First-principles data

When diethylzinc adsorbed on amorphous Al<sub>2</sub>O<sub>3</sub> surface with an OH density of 7.2 nm⁻² (A = 1.11 nm² per cell) is calculated with optB88-vdW//r2SCAN+rVV10 (remark: not checked against measurements; one patch of a glass that a learned potential made; the slab has a lower form), the energy change on adsorption of the intact molecule (negative if bound) is -1.09 eV.
When isopropoxodimethylaluminium adsorbed on a full inhibitor layer of aniline (bound by aniline → C6H6N* + ½ H2; 1.9 per nm²) on clean Ru(0001) (A = 1.57 nm² per cell) is calculated with r2SCAN+rVV10 (remark: not checked against measurements), the energy change on adsorption of the intact molecule (negative if bound) is -2.05 eV.
We ran ωB97M-V//r2SCAN+rVV10 on hexamethyldisilazane adsorbed on amorphous Si<sub>3</sub>N<sub>4</sub> with surface densities of 4.3 NH<sub>2</sub> and 4.3 NH per nm² (A = 1.16 nm² per cell) (remark: not checked against measurements; one patch of a glass that a learned potential made; the slab has a lower form) and found that its energy change on adsorption of the intact molecule (negative if bound) is -0.90 eV.
When bis(ethylcyclopentadienyl)ruthenium adsorbed on a full inhibitor layer of ethanol (bound by EtOH → C2H5O* + ½ H2; 6.7 per nm²) on bare W(110) (1.48 nm² cell) is calculated with r2SCAN+rVV10 (remark: not checked against measurements), the energy change on adsorption of the intact molecule (negative if bound) is -0.65 eV.
We ran rev-vdW-DF2//r2SCAN+rVV10 on methoxo(methyl)bis(methylcyclopentadienyl)hafnium adsorbed on a full inhibitor layer of trimethoxy(propyl)silane (bound by Si(nPr)(OMe)3 + H* → SiC5H13O2* + CH4O; 2.8 per nm²), less one molecule per cell, on amorphous SiO<sub>2</sub> surface with an OH density of 4.1 nm⁻² (A = 1.45 nm² per cell) (remark: not checked against measurements; one patch of a glass that a learned potential made; the slab has a lower form) and found that its energy change on adsorption of the intact molecule (negative if bound) is -0.77 eV.
When tetrakis(dimethylamido)hafnium adsorbed on a full inhibitor layer of bis(dimethylamino)dimethylsilane (bound by SiMe2(NMe2)2 + H* → SiC4H12N* + C2H7N; 2.0 per nm²) on amorphous TiO<sub>2</sub> surface with an OH density of 4.1 nm⁻² (A = 1.46 nm² per cell) is calculated with optB88-vdW//r2SCAN+rVV10 (remark: not checked against measurements; one patch of a glass that a learned potential made), the energy change on adsorption of the intact molecule (negative if bound) is -1.16 eV.
When (1-ethyl-1,4-cyclohexadiene)(ethylbenzene)ruthenium adsorbed on a full inhibitor layer of trimethoxy(propyl)silane (bound by Si(nPr)(OMe)3 → SiC5H13O2* + CH3O*; 1.7 per nm²), less one molecule per cell, on bare TiN(100) (1.78 nm² cell) is calculated with rev-vdW-DF2//r2SCAN+rVV10 (remark: not checked against measurements), the energy change on adsorption of the intact molecule (negative if bound) is -0.94 eV.
When tricarbonyl(trimethylenemethane)ruthenium adsorbed on a full inhibitor layer of aniline (bound by aniline + OH* → C6H6N* + H2O; 4.2 per nm²), less one molecule per cell, on native copper oxide modeled as Cu<sub>2</sub>O(100) with 5.6 bridging OH nm⁻² (A = 1.43 nm² per cell) is calculated with r2SCAN+rVV10 (remark: not checked against measurements), the energy change on adsorption of the intact molecule (negative if bound) is -0.67 eV.
When tetrakis(ethylmethylamido)hafnium adsorbed on bare amorphous HfO2 (1.19 nm² cell) is calculated with optB88-vdW//r2SCAN+rVV10 (remark: not checked against measurements; crowded by its periodic images; one patch of a glass that a learned potential made; the adsorbed molecule has a nearly broken bond), the energy change on adsorption of the intact molecule (negative if bound) is -3.57 eV.
When Mo(CO)6 adsorbed on a full inhibitor layer of pyridine (bound by pyridine → C5H4N* + ½ H2; 4.6 per nm²), less one molecule per cell, on bare Mo(110) (1.54 nm² cell) is calculated with r2SCAN+rVV10 (remark: not checked against measurements; it binds more strongly between the inhibitors), the energy change on adsorption of the intact molecule (negative if bound) is -0.51 eV.
When RuO4 adsorbed on a full inhibitor layer of 1,2,4-triazole (bound by triazole → C2H2N3* + ½ H2; 5.4 per nm²), less one molecule per cell, on clean Cu(111) (A = 1.48 nm² per cell) is calculated with rev-vdW-DF2//r2SCAN+rVV10 (remark: not checked against measurements; the inhibitors move aside, over an unknown barrier), the energy change on adsorption of the intact molecule (negative if bound) is -2.28 eV.
We ran rev-vdW-DF2//r2SCAN+rVV10 on HfCl4 adsorbed on a full inhibitor layer of (dimethylamino)trimethylsilane (bound by SiMe3(NMe2) + H* → SiC3H9* + C2H7N; 3.9 per nm²), less one molecule per cell, on amorphous Ta2O5 with 4.7 OH per nm² (1.27 nm² cell) (remark: not checked against measurements; one patch of a glass that a learned potential made; the slab has a lower form) and found that its energy change on adsorption of the intact molecule (negative if bound) is -0.60 eV.